With r²SCAN, we obtain for the (100) facet of Ti2WCu4Al (space group No. 11) (11.6 Å film) a specific surface energy of 2.3 J m-2.

With LDA, we obtain for the (110) facet of HfPd4Zn5 (space group No. 123) (8.7 Å film) an average DOS within approximately ±0.2 eV of the Fermi level of 0.491 states/eV per atom.